{"compound": "In7GaAs6Sb2", "space_group": "Pm", "system": "neutral In vacancy (site 2 of 7), 32-atom cell", "method": "SCAN0", "remark": "doubtful: the moment doesn't fit the electron count, so bands are partly filled on this k-mesh", "calculated electronic gap between occupied and empty levels [eV]": 0.000, "total spin moment per cell [μB]": 1.5, "max. atomic spin moment m_s [μB]": 0.244}
{"compound": "indium gallium nitride In3GaN4", "space_group": "R-3m, no. 166", "system": "neutral N vacancy defect (next to 3 Ga and 3 In), cell size N_atoms = 32", "method": "PBEsol", "calculated electronic gap between occupied and empty levels [eV]": 0.000}
{"compound": "alpha-PbO2-type SnO2", "space_group": "Pbcn", "system": "Au substituting for Sn, 12.5% Au", "method": "WC", "calculated electronic gap between occupied and empty levels [eV]": 0.000}
{"compound": "titanium aluminum nitride Ti4AlN3", "space_group": "P63/mmc, no. 194", "system": "W replacing Al, W doping level: 12.5%", "method": "WC", "calculated electronic gap between occupied and empty levels [eV]": 0.000}
{"compound": "TiV3O8", "space_group": "Pm", "system": "Cr substituting for V (site 1 of 3), 1 in 6", "method": "HSE06", "calculated electronic gap between occupied and empty levels [eV]": 2.160, "total spin moment per cell [μB]": 7, "max. atomic spin moment m_s [μB]": 2.719}
{"compound": "Bi2Sb2SeTe5", "space_group": "Cm, no. 8", "system": "Br replacing Te (site 3 of 5), on 1 of 15 sublattice sites", "method": "LDA", "calculated electronic gap between occupied and empty levels [eV]": 0.000}
{"compound": "TaTe2", "system": "Nb substituting for Ta in a sheet, 1 in 12", "method": "PBEsol", "remark": "doubtful: the cells may differ in a second way, such as a distortion that only some of them made, so their differences needn't come from the stated change", "calculated electronic gap between occupied and empty levels [eV]": 0.087}
{"compound": "Ba2LaRuO6", "space_group": "P-1", "system": "As substituting for O (site 3 of 3), 1 in 18", "method": "HSE06", "remark": "not the ground state", "calculated electronic gap between occupied and empty levels [eV]": 0.615, "total spin moment per cell [μB]": 8, "max. atomic spin moment m_s [μB]": 1.830}
{"compound": "Ge3Si", "space_group": "Pmmn", "system": "Sn substituting for Si, 12.5% Sn", "method": "PBEsol", "calculated electronic gap between occupied and empty levels [eV]": 0.102}
{"compound": "In8As5Sb3", "space_group": "Pm, no. 6", "system": "Ga replacing In (site 8 of 8), on 1 of 16 sublattice sites", "method": "HSE06", "calculated electronic gap between occupied and empty levels [eV]": 0.000}
{"compound": "potassium scandium thallium iodide K2ScTlI6", "space_group": "R3, no. 146", "system": "Se replacing I (site 2 of 2), on 1 of 24 sublattice sites", "method": "RS-DDH", "calculated electronic gap between occupied and empty levels [eV]": 2.395, "total spin moment per cell [μB]": 1, "max. atomic spin moment m_s [μB]": 0.508}
{"compound": "ScCuSe2", "space_group": "P2/m", "method": "LDA", "calculated electronic gap between occupied and empty levels [eV]": 0.129}
{"compound": "BaMnGa3", "space_group": "P4/mmm", "method": "r2SCAN", "calculated electronic gap between occupied and empty levels [eV]": 0.000}
{"compound": "calcium silver nitride Ca2AgN", "space_group": "Cmcm, no. 63", "system": "neutral N vacancy defect, cell size N_atoms = 32", "method": "HSE06", "calculated electronic gap between occupied and empty levels [eV]": 0.000}
{"compound": "rock-salt YN", "space_group": "Fm-3m", "system": "Pd substituting for Y, 1 in 16", "method": "r2SCAN", "calculated electronic gap between occupied and empty levels [eV]": 0.000}
{"compound": "Ag3TeSe3Br", "space_group": "R3m, no. 160", "system": "As replacing Se, on 1 of 12 sublattice sites", "method": "HSE06", "calculated electronic gap between occupied and empty levels [eV]": 0.930, "total spin moment per cell [μB]": 1, "max. atomic spin moment m_s [μB]": 0.385}